Computed values

* reaction RuO2* → RuO* + O* on Al-terminated RuAl(100) precovered with 20.5 O per nm², surface cell area 1.07 nm²: harmonic transition-state theory on RPBE//rev-vdW-DF2 (remark: the layer has a lower arrangement that the search missed; the surface itself rearranges; the layer rearranges into a higher form than its reference, and a lower one may exist; may include a further rebuilding of the surface; no saddle, and the path may rise further) common logarithm of the reaction probability per surface collision from the gas phase at 300 °C, layer blocking not included -21.0
* decomposition of adsorbed AlH(CH₃)Cl to adsorbed AlHCl and adsorbed CH₃ on Al/Ir-terminated IrAl(110): harmonic transition-state theory on rev-vdW-DF2 (remark: this method missed its lab check on barriers) log10 of the reactive sticking coefficient at 300 °C 0.0
* MoCl₄* → MoCl₃* + Cl* on Mo(110) already carrying 23.2 × 10¹⁴ B adatoms/cm², surface cell area 1.12 nm²: harmonic transition-state theory on r2SCAN+rVV10//rev-vdW-DF2 (remark: the same calculation in rev-vdW-DF2 missed its lab check on clean surfaces' barriers; the barrier may be too low, as DFT didn't follow the whole path; may be too fast, as any rise to the separated fragments isn't counted) log10 of the reactive sticking coefficient at 300 °C 0.0
* the reaction Ru(acac)2(CO)2* → Ru(acac)(CO)2* + acac* on Ru(0001) precovered with 7.5 H per nm², 1.59 nm² cell, acac: acetylacetonate: harmonic transition-state theory on rev-vdW-DF2 (remark: this method missed its lab check on clean surfaces' barriers; any barrier to entering the layer is left out; the saddle is mainly another motion than the bond's breaking; may be too fast, as any rise to the separated fragments isn't counted) common logarithm of the reaction probability per surface collision from the gas phase at 300 °C, layer blocking not included 0.0
* reaction Ir(EtCp)(chd)* → Ir(cyclo[C(CHCH3)CHCHCHCH])(chd)* + H* on Ir(111) precovered with 7.4 O per nm², 1.61 nm² cell, chd: 1,3-cyclohexadiene: harmonic transition-state theory on optB88-vdW//rev-vdW-DF2 (remark: the same calculation in rev-vdW-DF2 missed its lab check on clean surfaces' barriers; the barrier may be too high, as the path starts above the reactants' lowest state; any barrier to entering the layer is left out; may be too fast, as any rise to the separated fragments isn't counted) common logarithm of the reaction probability per surface collision from the gas phase at 300 °C, layer blocking not included -2.4
* the reaction Cu(hfac)(vtms)* → Cu(vtms)* + hfac* on Al-terminated θ-CuAl2(001) precovered with 15.9 Al per nm², 1.83 nm² cell, hfac: hexafluoroacetylacetonate, vtms: vinyltrimethylsilane, SiC5H12: harmonic transition-state theory on r2SCAN+rVV10//rev-vdW-DF2 (remark: the same calculation in rev-vdW-DF2 missed its lab check on clean surfaces' barriers; the saddle has no imaginary mode on a rigid slab; the surface itself rearranges; may be too fast, as any rise to the separated fragments isn't counted) log10 of the reactive sticking coefficient at 300 °C 0.0
* Si₂H₆* dissociation to 2 SiH₃* on Rh(111) pre-covered with 6.0 Cl atoms/nm², surface cell area 1.01 nm²: harmonic transition-state theory on optB88-vdW//rev-vdW-DF2 (remark: the same calculation in rev-vdW-DF2 missed its lab check on clean surfaces' barriers; the path may rise further; only an estimate, as no saddle converged; further bonds break past the saddle) common logarithm of the reaction probability per surface collision from the gas phase at 300 °C, layer blocking not included -0.1
* the reaction N2* → 2 N* on Si-terminated tetragonal MoSi2(112) precovered with 16.9 Si per nm², 1.24 nm² cell: harmonic transition-state theory on r2SCAN+rVV10//rev-vdW-DF2 (remark: the same calculation in rev-vdW-DF2 missed its lab check on clean surfaces' barriers; the layer has a lower arrangement that the search missed; the surface itself rearranges; counts from the reactant's rearranged layer) log10 of the reactive sticking coefficient at 300 °C -7.6